When Si(CH3)3(N(C(CH3)(NCH3))(CH3)) adsorbed on Cu(111) is calculated with optB88-vdW//rev-vdW-DF2 (remark: the same calculation in rev-vdW-DF2 missed its lab check on binding energies), the harmonic free energy of adsorption at 10 Pa (200 °C) is 0.36 eV, the harmonic free energy of adsorption at 10 Pa (300 °C) is 0.67 eV and the harmonic free energy of adsorption at 10 Pa (400 °C) is 0.97 eV. When SiH₃Cl adsorbed on the Si-terminated CoSi₂(111) surface is calculated with optB88-vdW//rev-vdW-DF2 (remark: the same calculation in rev-vdW-DF2 missed its lab check on binding energies), the harmonic free energy of adsorption at 10 Pa (200 °C) is 0.72 eV, the harmonic free energy of adsorption at 10 Pa (300 °C) is 0.93 eV and the harmonic free energy of adsorption at 10 Pa (400 °C) is 1.14 eV. When CH₃CH₂CH₂CH₃ on the (10-15) surface of ruthenium is calculated with rev-vdW-DF2 (remark: this method missed its lab check on binding energies), the harmonic free energy of adsorption at 10 Pa (200 °C) is 0.36 eV, the harmonic free energy of adsorption at 10 Pa (300 °C) is 0.60 eV and the harmonic free energy of adsorption at 10 Pa (400 °C) is 0.83 eV. When the Al(N(CH₃)₂)2[CH3C(NCH3)2] surface species on the Al/Sc-terminated (111) facet of Al₃Sc (Me-amd: N,N'-dimethylacetamidinate) is calculated with r²SCAN+rVV10//rev-vdW-DF2 (remark: the same calculation in rev-vdW-DF2 missed its lab check on binding energies), the harmonic free energy of adsorption at 10 Pa (200 °C) is -0.20 eV, the harmonic free energy of adsorption at 10 Pa (300 °C) is 0.14 eV and the harmonic free energy of adsorption at 10 Pa (400 °C) is 0.49 eV. We ran rev-vdW-DF2 on SiI₄* on tetragonal MoSi₂(110) (Mo/Si termination) (remark: this method missed its lab check on binding energies) and found that its harmonic free energy of adsorption at 10 Pa (200 °C) is -1.89 eV, its harmonic free energy of adsorption at 10 Pa (300 °C) is -1.62 eV and its harmonic free energy of adsorption at 10 Pa (400 °C) is -1.36 eV. We ran optB88-vdW//rev-vdW-DF2 on Ni(iPr-dad)2 adsorbed on Ni-terminated δ-Ni2Si(100) (axes b < a < c) (iPr-dad: 1,4-diisopropyl-1,4-diazabutadiene) (remark: the same calculation in rev-vdW-DF2 missed its lab check on binding energies) and found that its harmonic free energy of adsorption at 10 Pa (200 °C) is -0.77 eV, its harmonic free energy of adsorption at 10 Pa (300 °C) is -0.44 eV and its harmonic free energy of adsorption at 10 Pa (400 °C) is -0.11 eV. When C₂H₄* on TiSi₂(131) (C54 phase, Si/Ti termination, cell with a < b < c) is calculated with r²SCAN+rVV10//rev-vdW-DF2 (remark: the same calculation in rev-vdW-DF2 missed its lab check on binding energies), the harmonic free energy of adsorption at 10 Pa (200 °C) is -0.23 eV, the harmonic free energy of adsorption at 10 Pa (300 °C) is 0.04 eV and the harmonic free energy of adsorption at 10 Pa (400 °C) is 0.30 eV. We ran RPBE//rev-vdW-DF2 on PF₃ adsorbed on the Si-terminated Mo₃Si(110) surface (remark: the same calculation in rev-vdW-DF2 missed its lab check on binding energies) and found that its harmonic free energy of adsorption at 10 Pa (200 °C) is 0.41 eV, its harmonic free energy of adsorption at 10 Pa (300 °C) is 0.66 eV and its harmonic free energy of adsorption at 10 Pa (400 °C) is 0.90 eV. When MoCl5 adsorbed on Mo(110) is calculated with r²SCAN+rVV10//rev-vdW-DF2 (remark: the same calculation in rev-vdW-DF2 missed its lab check on binding energies; some starts fell apart, so it may be short-lived), the harmonic free energy of adsorption at 10 Pa (200 °C) is -5.52 eV, the harmonic free energy of adsorption at 10 Pa (300 °C) is -5.23 eV and the harmonic free energy of adsorption at 10 Pa (400 °C) is -4.95 eV. When AlH(CH3)Cl adsorbed on Al-terminated RuAl(100) is calculated with RPBE//rev-vdW-DF2 (remark: the same calculation in rev-vdW-DF2 missed its lab check on binding energies), the harmonic free energy of adsorption at 10 Pa (200 °C) is -0.21 eV, the harmonic free energy of adsorption at 10 Pa (300 °C) is 0.08 eV and the harmonic free energy of adsorption at 10 Pa (400 °C) is 0.35 eV. We ran r²SCAN+rVV10//rev-vdW-DF2 on Rh(C2H4)2Cp adsorbed on Si-terminated MnP-type RhSi(011) (axes b < a < c) (remark: the same calculation in rev-vdW-DF2 missed its lab check on binding energies) and found that its harmonic free energy of adsorption at 10 Pa (200 °C) is 0.30 eV, its harmonic free energy of adsorption at 10 Pa (300 °C) is 0.58 eV and its harmonic free energy of adsorption at 10 Pa (400 °C) is 0.86 eV. When CH₂CCHCCH* on Si-terminated PtSi(011) (setting with b < a < c) is calculated with r²SCAN+rVV10//rev-vdW-DF2 (remark: the same calculation in rev-vdW-DF2 missed its lab check on binding energies), the harmonic free energy of adsorption at 10 Pa (200 °C) is -2.31 eV, the harmonic free energy of adsorption at 10 Pa (300 °C) is -2.01 eV and the harmonic free energy of adsorption at 10 Pa (400 °C) is -1.72 eV. We ran r²SCAN+rVV10//rev-vdW-DF2 on SiF(CH₃)₃ on the (110) surface of tungsten (remark: the same calculation in rev-vdW-DF2 missed its lab check on binding energies) and found that its harmonic free energy of adsorption at 10 Pa (200 °C) is 0.48 eV, its harmonic free energy of adsorption at 10 Pa (300 °C) is 0.72 eV and its harmonic free energy of adsorption at 10 Pa (400 °C) is 0.95 eV. We ran rev-vdW-DF2 on CH₃CH(CH₃)NCCH₂/NiSi(111) with mixed Ni/Si termination (remark: this method missed its lab check on binding energies) and found that its harmonic free energy of adsorption at 10 Pa (200 °C) is -1.13 eV, its harmonic free energy of adsorption at 10 Pa (300 °C) is -0.82 eV and its harmonic free energy of adsorption at 10 Pa (400 °C) is -0.51 eV. When C2H2 adsorbed on Ir(211) is calculated with rev-vdW-DF2 (remark: this method missed its lab check on binding energies), the harmonic free energy of adsorption at 10 Pa (200 °C) is -2.13 eV, the harmonic free energy of adsorption at 10 Pa (300 °C) is -1.86 eV and the harmonic free energy of adsorption at 10 Pa (400 °C) is -1.60 eV. When CH3CCH adsorbed on Si-terminated TaSi2(10-12) is calculated with rev-vdW-DF2 (remark: this method missed its lab check on binding energies), the harmonic free energy of adsorption at 10 Pa (200 °C) is -1.15 eV, the harmonic free energy of adsorption at 10 Pa (300 °C) is -0.87 eV and the harmonic free energy of adsorption at 10 Pa (400 °C) is -0.60 eV. We ran optB88-vdW//rev-vdW-DF2 on AlHI₂/RhAl(110) with mixed Al/Rh termination (remark: the same calculation in rev-vdW-DF2 missed its lab check on binding energies; a bond is so stretched that an adsorbate may be little more than its pieces; some starts fell apart, so it may be short-lived) and found that its harmonic free energy of adsorption at 10 Pa (200 °C) is -1.62 eV, its harmonic free energy of adsorption at 10 Pa (300 °C) is -1.36 eV and its harmonic free energy of adsorption at 10 Pa (400 °C) is -1.10 eV. When Al(C2H5)F2 adsorbed on Al/Ni-terminated NiAl(110) is calculated with rev-vdW-DF2 (remark: this method missed its lab check on binding energies), the harmonic free energy of adsorption at 10 Pa (200 °C) is -0.44 eV, the harmonic free energy of adsorption at 10 Pa (300 °C) is -0.16 eV and the harmonic free energy of adsorption at 10 Pa (400 °C) is 0.11 eV. We ran optB88-vdW//rev-vdW-DF2 on HCN adsorbed on the Si-terminated NiSi₂(111) surface (remark: the same calculation in rev-vdW-DF2 missed its lab check on binding energies) and found that its harmonic free energy of adsorption at 10 Pa (200 °C) is 0.37 eV, its harmonic free energy of adsorption at 10 Pa (300 °C) is 0.63 eV and its harmonic free energy of adsorption at 10 Pa (400 °C) is 0.88 eV. We ran optB88-vdW//rev-vdW-DF2 on adsorbed SiCl₂ on Sc–Si-terminated ScSi(010) (lattice constants ordered c < a < b) (remark: the same calculation in rev-vdW-DF2 missed its lab check on binding energies) and found that its harmonic free energy of adsorption at 10 Pa (200 °C) is -2.01 eV, its harmonic free energy of adsorption at 10 Pa (300 °C) is -1.76 eV and its harmonic free energy of adsorption at 10 Pa (400 °C) is -1.51 eV. We ran rev-vdW-DF2 on Al(CH₃O)(CH₃)₂ adsorbed on the Al-terminated Al₃Ta(110) surface (remark: this method missed its lab check on binding energies) and found that its harmonic free energy of adsorption at 10 Pa (200 °C) is -0.53 eV, its harmonic free energy of adsorption at 10 Pa (300 °C) is -0.23 eV and its harmonic free energy of adsorption at 10 Pa (400 °C) is 0.06 eV. When Al(N(CH₃)₂)(CH₃)₂* on Al-terminated γ-TiAl(110) is calculated with rev-vdW-DF2 (remark: this method missed its lab check on binding energies; some starts fell apart, so it may be short-lived), the harmonic free energy of adsorption at 10 Pa (200 °C) is -0.21 eV, the harmonic free energy of adsorption at 10 Pa (300 °C) is 0.10 eV and the harmonic free energy of adsorption at 10 Pa (400 °C) is 0.41 eV. We ran RPBE//rev-vdW-DF2 on CH2CCO adsorbed on Rh(111) (remark: the same calculation in rev-vdW-DF2 missed its lab check on binding energies) and found that its harmonic free energy of adsorption at 10 Pa (200 °C) is -0.71 eV, its harmonic free energy of adsorption at 10 Pa (300 °C) is -0.43 eV and its harmonic free energy of adsorption at 10 Pa (400 °C) is -0.16 eV. We ran r²SCAN+rVV10//rev-vdW-DF2 on SiClF₃ adsorbed on the Si-terminated NbSi₂(10-12) surface (remark: the same calculation in rev-vdW-DF2 missed its lab check on binding energies) and found that its harmonic free energy of adsorption at 10 Pa (200 °C) is 0.85 eV, its harmonic free energy of adsorption at 10 Pa (300 °C) is 1.08 eV and its harmonic free energy of adsorption at 10 Pa (400 °C) is 1.30 eV. When CH₃Cl/IrAl(110) with mixed Al/Ir termination is calculated with optB88-vdW//rev-vdW-DF2 (remark: the same calculation in rev-vdW-DF2 missed its lab check on binding energies), the harmonic free energy of adsorption at 10 Pa (200 °C) is 0.68 eV, the harmonic free energy of adsorption at 10 Pa (300 °C) is 0.89 eV and the harmonic free energy of adsorption at 10 Pa (400 °C) is 1.11 eV. We ran rev-vdW-DF2 on CH₃C(CH₂)CH₃ adsorbed on the Al-terminated Al₃Ti(110) surface (remark: this method missed its lab check on binding energies) and found that its harmonic free energy of adsorption at 10 Pa (200 °C) is 0.64 eV, its harmonic free energy of adsorption at 10 Pa (300 °C) is 0.87 eV and its harmonic free energy of adsorption at 10 Pa (400 °C) is 1.09 eV.